First-principles data

When BeSe (F-43m) (fully relaxed (111)[11-2] shear deformation) is calculated with DFT (r2SCAN), the d_min(Be–Se) at peak stress (neighbor pairs of the unstrained lattice) is 2.2 Å and the longest Be-Se distance at maximum stress among pairs that are neighbours in the undeformed lattice is 2.43 Å.